First-principles data

crystal	case	method	remark	result
gaseous AlBr3(C2H4)	name: tribromo(ethylene)aluminium	CCSD(T)//ωB97X-D3(BJ)	not checked against measurements	vertical ionization energy 10.40 eV; adiabatic ionization energy 9.76 eV; vertical electron affinity 0.13 eV; adiabatic electron affinity 1.96 eV; anion vertical detachment energy 3.16 eV
the gas-phase dissociative electron attachment e⁻ + GaMeBr → GaBr + CH3⁻	-	PBE0-D3(BJ)//ωB97X-D3(BJ)	not checked against measurements	thermochemical threshold energy at 0 K 1.00 eV